Computed values

Within harmonic transition-state theory on rev-vdW-DF2, the reaction Ru(EtCp)(dmpd)* → Ru(cyclo[C(CHCH3)CHCHCHCH])(dmpd)* + H* on Ru(0001) precovered with 5.0 H per nm² (1.59 nm² cell, dmpd: 2,4-dimethylpentadienyl) (remark: this method missed its lab check on clean surfaces' barriers; the search may have missed a lower arrangement of the layer; may be too fast, as any rise to the separated fragments isn't counted) is found to have a log10 of the rate constant of the forward reaction in s⁻¹ at 200 °C of 10.9, a log10 of the rate constant of the forward reaction in s⁻¹ at 300 °C of 11.3 and a log10 of the rate constant of the forward reaction in s⁻¹ at 400 °C of 11.6.

splitting of Ir(CH2CHCH)(CO)3* into co-products Ir(CO)3* and CH2CHCH* on the (211) face of iridium was studied in harmonic transition-state theory on optB88-vdW//rev-vdW-DF2 (remark: the same calculation in rev-vdW-DF2 missed its lab check on barriers; the barrier may be far too high, as the path may not begin at the reactant's lowest pose; only an estimate, as no saddle converged), where its log10 of the rate constant of the forward reaction in s⁻¹ at 200 °C equals 7.0, its log10 of the rate constant of the forward reaction in s⁻¹ at 300 °C equals 8.1, its log10 of the rate constant of the forward reaction in s⁻¹ at 400 °C equals 9.0 and its log10 kb (s⁻¹ per site, unit coverages) at 300 °C equals -5.1.

Within harmonic transition-state theory on r2SCAN+rVV10//rev-vdW-DF2, the reaction Hacac* → acac* + H* on Al/Ir-terminated IrAl(110) (Hacac: acetylacetone (enol), acac: acetylacetonate) (remark: the same calculation in rev-vdW-DF2 missed its lab check on barriers) is found to have a log10 of the rate constant of the forward reaction in s⁻¹ at 200 °C of 12.1, a log10 of the rate constant of the forward reaction in s⁻¹ at 300 °C of 12.2, a log10 of the rate constant of the forward reaction in s⁻¹ at 400 °C of 12.3, a log10 kb (s⁻¹ per site, unit coverages) at 300 °C of 4.9 and a log10 of the reactive sticking probability at 300 °C of 0.0.

Within harmonic transition-state theory on r2SCAN+rVV10//rev-vdW-DF2, the reaction Al(CH3CH(CH2)CH3)* + H* → Al* + CH3CH(CH3)CH3* on Al/Sc-terminated Al3Sc(111) (remark: the same calculation in rev-vdW-DF2 missed its lab check on barriers) is found to have a log10 of the forward rate coefficient in s⁻¹ per surface site at 200 °C, for unit coverages of the reactants of -8.1, a log10 of the forward rate coefficient in s⁻¹ per surface site at 300 °C, for unit coverages of the reactants of -4.4, a log10 of the forward rate coefficient in s⁻¹ per surface site at 400 °C, for unit coverages of the reactants of -1.8 and a log10 kb (s⁻¹ per site, unit coverages) at 300 °C of -2.4.